Computed values

r²SCAN+SOC run on tetragonal As1 Ga4 Sb3 (I-42m, #121), n-type conduction (remark: The undoped crystal's own electrons and holes change the coefficient by 10 μV/K or more up to 10¹⁸ per cm³ at 600 K and up to 10¹⁹ at 900 K, and the second set's often at heavier doping and lower temperature too. Those values hang on the gap, and on giving electrons and holes the same relaxation time. r2SCAN usually makes a gap too narrow. HSE06 gives these bands a gap of 0.73 eV) finished: Seebeck coefficient at 600 K (doping 1e+18 per cm³) = -349 μV/K, Seebeck coefficient at 600 K (doping 1e+19 per cm³) = -220 μV/K, Seebeck coefficient at 600 K (doping 1e+20 per cm³) = -104 μV/K
r²SCAN+SOC run on BaAg2SiSe4 (I-42m), holes (remark: The undoped crystal's own electrons and holes change the coefficient by 10 μV/K or more up to 10¹⁸ per cm³ at 900 K, and the second set's often at heavier doping and lower temperature too. Those values hang on the gap, and on giving electrons and holes the same relaxation time. r2SCAN usually makes a gap too narrow. HSE06 gives these bands a gap of 1.21 eV) finished: Seebeck coefficient at 600 K (doping 1e+18 per cm³) = 480 μV/K, Seebeck coefficient at 600 K (doping 1e+19 per cm³) = 286 μV/K, Seebeck coefficient at 600 K (doping 1e+20 per cm³) = 117 μV/K
r²SCAN+SOC run on Sr3TeSe2 (Immm), holes finished: Seebeck coefficient at 600 K (doping 1e+18 per cm³) = 550 μV/K, Seebeck coefficient at 600 K (doping 1e+19 per cm³) = 355 μV/K, Seebeck coefficient at 600 K (doping 1e+20 per cm³) = 185 μV/K, Seebeck coefficient at 600 K (doping 1e+21 per cm³) = 72 μV/K
r²SCAN+SOC run on α-Li3AlH6, n-type conduction finished: Seebeck coefficient at 600 K (doping 1e+18 per cm³) = -745 μV/K, Seebeck coefficient at 600 K (doping 1e+19 per cm³) = -546 μV/K, Seebeck coefficient at 600 K (doping 1e+20 per cm³) = -349 μV/K, Seebeck coefficient at 600 K (doping 1e+21 per cm³) = -159 μV/K
HSE06+SOC run on tetragonal As4 Cd1 Ga2 Sn1 (I-42m, #121), n-type conduction finished: Seebeck coefficient at 600 K (doping 1e+18 per cm³) = -207 μV/K, Seebeck coefficient at 600 K (doping 1e+19 per cm³) = -78 μV/K
r²SCAN+SOC run on tetragonal Ge1 Sn4 Te5 (I4, #79), n-type conduction (remark: The undoped crystal's own electrons and holes change the coefficient by 10 μV/K or more up to 10¹⁹ per cm³ at 600 K and up to 10²⁰ at 900 K, and the second set's often at heavier doping and lower temperature too. Those values, of which some even have their sign reversed, hang on the gap, and on giving electrons and holes the same relaxation time. r2SCAN usually makes a gap too narrow. HSE06 gives these bands a gap of 0.35 eV) finished: Seebeck coefficient at 600 K (doping 1e+18 per cm³) = 8 μV/K, Seebeck coefficient at 600 K (doping 1e+19 per cm³) = -267 μV/K, Seebeck coefficient at 600 K (doping 1e+20 per cm³) = -189 μV/K, Seebeck coefficient at 600 K (doping 1e+21 per cm³) = -108 μV/K
HSE06+SOC run on RbLiZn2O3 (P42/mnm), electrons finished: Seebeck coefficient at 600 K (doping 1e+18 per cm³) = -447 μV/K, Seebeck coefficient at 600 K (doping 1e+19 per cm³) = -253 μV/K, Seebeck coefficient at 600 K (doping 1e+20 per cm³) = -94 μV/K
HSE06+SOC run on monoclinic La2 O7 Si2 (C2/m, #12), hole carriers finished: Seebeck coefficient at 600 K (doping 1e+18 per cm³) = 774 μV/K, Seebeck coefficient at 600 K (doping 1e+19 per cm³) = 575 μV/K, Seebeck coefficient at 600 K (doping 1e+20 per cm³) = 378 μV/K, Seebeck coefficient at 600 K (doping 1e+21 per cm³) = 191 μV/K
r²SCAN+SOC run on tetragonal Ag1 Bi1 Mo2 O8 (I-4, #82), n-type conduction finished: Seebeck coefficient at 600 K (doping 1e+18 per cm³) = -710 μV/K, Seebeck coefficient at 600 K (doping 1e+19 per cm³) = -512 μV/K, Seebeck coefficient at 600 K (doping 1e+20 per cm³) = -316 μV/K, Seebeck coefficient at 600 K (doping 1e+21 per cm³) = -137 μV/K
r²SCAN+SOC run on trigonal Ag1 O6 Te1 V1 (P-31c, #163), hole carriers (remark: The undoped crystal's own electrons and holes change the coefficient by 10 μV/K or more up to 10¹⁹ per cm³ at 300 K, up to 10²⁰ at 600 K and up to 10²¹ at 900 K, and the second set's often at heavier doping and lower temperature too. Those values, of which some even have their sign reversed, hang on the gap, and on giving electrons and holes the same relaxation time. r2SCAN usually makes a gap too narrow. HSE06 gives these bands a gap of 1.08 eV) finished: Seebeck coefficient at 600 K (doping 1e+18 per cm³) = -59 μV/K, Seebeck coefficient at 600 K (doping 1e+19 per cm³) = -43 μV/K, Seebeck coefficient at 600 K (doping 1e+20 per cm³) = 109 μV/K, Seebeck coefficient at 600 K (doping 1e+21 per cm³) = 152 μV/K
r²SCAN+SOC run on Al2GeS (I-42d), electrons finished: Seebeck coefficient at 600 K (doping 1e+18 per cm³) = -528 μV/K, Seebeck coefficient at 600 K (doping 1e+19 per cm³) = -332 μV/K, Seebeck coefficient at 600 K (doping 1e+20 per cm³) = -159 μV/K, Seebeck coefficient at 600 K (doping 1e+21 per cm³) = -53 μV/K
HSE06+SOC run on orthorhombic B2 In1 Nb1 O6 (Pmn21, #31), hole carriers finished: Seebeck coefficient at 600 K (doping 1e+18 per cm³) = 684 μV/K, Seebeck coefficient at 600 K (doping 1e+19 per cm³) = 486 μV/K, Seebeck coefficient at 600 K (doping 1e+20 per cm³) = 291 μV/K, Seebeck coefficient at 600 K (doping 1e+21 per cm³) = 118 μV/K
HSE06+SOC run on palmierite (K2Pb(SO4)2), hole carriers finished: Seebeck coefficient at 600 K (doping 1e+18 per cm³) = 769 μV/K, Seebeck coefficient at 600 K (doping 1e+19 per cm³) = 571 μV/K, Seebeck coefficient at 600 K (doping 1e+20 per cm³) = 372 μV/K, Seebeck coefficient at 600 K (doping 1e+21 per cm³) = 172 μV/K
HSE06+SOC run on orthorhombic O5 Y2 Zr1 (Pnma, #62), hole carriers finished: Seebeck coefficient at 600 K (doping 1e+18 per cm³) = 681 μV/K, Seebeck coefficient at 600 K (doping 1e+19 per cm³) = 484 μV/K, Seebeck coefficient at 600 K (doping 1e+20 per cm³) = 295 μV/K, Seebeck coefficient at 600 K (doping 1e+21 per cm³) = 140 μV/K
r²SCAN+SOC run on monoclinic Ba1 In2 O4 (P21/m, #11), hole carriers finished: Seebeck coefficient at 600 K (doping 1e+18 per cm³) = 834 μV/K, Seebeck coefficient at 600 K (doping 1e+19 per cm³) = 636 μV/K, Seebeck coefficient at 600 K (doping 1e+20 per cm³) = 438 μV/K, Seebeck coefficient at 600 K (doping 1e+21 per cm³) = 247 μV/K
HSE06+SOC run on rhombohedral Li7 O6 Ta1 (R3, #146), hole carriers finished: Seebeck coefficient at 600 K (doping 1e+18 per cm³) = 733 μV/K, Seebeck coefficient at 600 K (doping 1e+19 per cm³) = 536 μV/K, Seebeck coefficient at 600 K (doping 1e+20 per cm³) = 342 μV/K, Seebeck coefficient at 600 K (doping 1e+21 per cm³) = 177 μV/K
HSE06+SOC run on rhombohedral Li4 P2 Sr1 (R-3m, #166), hole carriers finished: Seebeck coefficient at 600 K (doping 1e+18 per cm³) = 606 μV/K, Seebeck coefficient at 600 K (doping 1e+19 per cm³) = 408 μV/K, Seebeck coefficient at 600 K (doping 1e+20 per cm³) = 218 μV/K, Seebeck coefficient at 600 K (doping 1e+21 per cm³) = 70 μV/K
HSE06+SOC run on monoclinic Ag2 Cd1 Se2 Si1 Te2 (C2, #5), n-type conduction finished: Seebeck coefficient at 600 K (doping 1e+18 per cm³) = -328 μV/K, Seebeck coefficient at 600 K (doping 1e+19 per cm³) = -150 μV/K, Seebeck coefficient at 600 K (doping 1e+20 per cm³) = -63 μV/K
r²SCAN+SOC run on hexagonal Ga1 Lu1 O3 (P63cm, #185), n-type conduction finished: Seebeck coefficient at 600 K (doping 1e+18 per cm³) = -454 μV/K, Seebeck coefficient at 600 K (doping 1e+19 per cm³) = -261 μV/K, Seebeck coefficient at 600 K (doping 1e+20 per cm³) = -103 μV/K
r²SCAN+SOC run on weberite-type Ca2Sb2O7, n-type conduction finished: Seebeck coefficient at 600 K (doping 1e+18 per cm³) = -448 μV/K, Seebeck coefficient at 600 K (doping 1e+19 per cm³) = -254 μV/K, Seebeck coefficient at 600 K (doping 1e+20 per cm³) = -94 μV/K
r²SCAN+SOC run on tetragonal Ag1 La1 O4 Ti1 (P4/nmm, #129), n-type conduction finished: Seebeck coefficient at 600 K (doping 1e+18 per cm³) = -551 μV/K, Seebeck coefficient at 600 K (doping 1e+19 per cm³) = -354 μV/K, Seebeck coefficient at 600 K (doping 1e+20 per cm³) = -166 μV/K
r²SCAN+SOC run on tetragonal Ba1 Ge2 Mg2 (I4/mmm, #139), n-type conduction (remark: The undoped crystal's own electrons and holes change the coefficient by 10 μV/K or more up to 10²¹ per cm³ at 300 K, up to 10²¹ at 600 K and up to 10²¹ at 900 K, and the second set's often at heavier doping and lower temperature too. Those values hang on the overlap, and on giving electrons and holes the same relaxation time. r2SCAN can close a real gap. HSE06 gives these bands no gap) finished: Seebeck coefficient at 600 K (doping 1e+18 per cm³) = -13 μV/K, Seebeck coefficient at 600 K (doping 1e+19 per cm³) = -14 μV/K, Seebeck coefficient at 600 K (doping 1e+20 per cm³) = -19 μV/K, Seebeck coefficient at 600 K (doping 1e+21 per cm³) = -59 μV/K
r²SCAN+SOC run on hexagonal Cu1 H1 (P63mc, #186), n-type conduction (remark: The undoped crystal's own electrons and holes change the coefficient by 10 μV/K or more up to 10¹⁸ per cm³ at 600 K and up to 10¹⁹ at 900 K, and the second set's often at heavier doping and lower temperature too. Those values hang on the gap, and on giving electrons and holes the same relaxation time. r2SCAN usually makes a gap too narrow. HSE06 gives these bands a gap of 1.46 eV) finished: Seebeck coefficient at 600 K (doping 1e+18 per cm³) = -572 μV/K, Seebeck coefficient at 600 K (doping 1e+19 per cm³) = -387 μV/K, Seebeck coefficient at 600 K (doping 1e+20 per cm³) = -196 μV/K, Seebeck coefficient at 600 K (doping 1e+21 per cm³) = -55 μV/K
r²SCAN+SOC run on Aurivillius-phase SrBi2Nb2O9 (Cmc21, #36), n-type conduction finished: Seebeck coefficient at 600 K (doping 1e+18 per cm³) = -637 μV/K, Seebeck coefficient at 600 K (doping 1e+19 per cm³) = -439 μV/K, Seebeck coefficient at 600 K (doping 1e+20 per cm³) = -242 μV/K, Seebeck coefficient at 600 K (doping 1e+21 per cm³) = -67 μV/K